{"formula": "In5GaS8", "sg": "I-4", "case": "-2% uniaxial strain along [110]", "xc": "r2SCAN+D3(BJ)-ATM", "volume per atom [A^3/atom]": 22.3}
{"formula": "Al3B3P4As2", "sg": "P3m1", "xc": "r2SCAN meta-GGA", "unit cell dimension a [Å]": 3.583, "length of lattice vector c [Å]": 18.03, "density [g/cm^3]": 3.208, "mean nearest-neighbour distance [Å]": 2.124}
{"formula": "Hf₃ZrCN₃", "sg": "Pm-3m, #221", "xc": "rMS-RPBEl", "remark": "doubtful: it includes the strain energy of another functional's geometry", "enthalpy of formation [eV/atom]": -1.51}
{"formula": "Zn2HgAsI3", "sg": "Pm", "case": "+2.4% biaxial strain in the (010) plane", "xc": "DFT-LDA", "lowest ω_opt(Γ) (< 0 if imaginary) [cm⁻¹]": 25.80}
{"formula": "Mo3W3Pt2", "sg": "R32", "xc": "SevenNet-l3i5 (machine-learned potential)", "bulk elastic modulus [GPa]": 266}
{"formula": "HfSc₃Co₂", "sg": "Fmm2, #42", "xc": "HSE06 hybrid DFT", "lowest ω_opt(Γ) (< 0 if imaginary) [cm⁻¹]": 105.3}
{"formula": "Zr₂TaSe₄Te₂", "sg": "C2/m, #12", "xc": "rVV10", "volume per atom [A^3/atom]": 27.0}
{"formula": "NaGaSnO₄", "sg": "I-4, #82", "xc": "r2SCAN meta-GGA", "electron band mass [m_e]": 0.41}
{"formula": "HfCd", "sg": "P4/nmm, #129", "xc": "AM05", "D(E) averaged from about 0.2 eV below to about 0.2 eV above EF [states/eV per atom]": 0.558}
{"formula": "RbKAs2F8", "sg": "C2", "xc": "GGA-PBEsol", "bulk elastic modulus [GPa]": 16}
{"formula": "Nb₂MoCo", "sg": "P4/mmm, #123", "case": "+2.4% [001] uniaxial strain", "xc": "HSE06 hybrid DFT", "theoretical E_gap [eV]": 0.00}
{"formula": "SrMgPd₂Ga", "sg": "I-4m2, #119", "xc": "rVV10", "volume per atom [A^3/atom]": 21.7}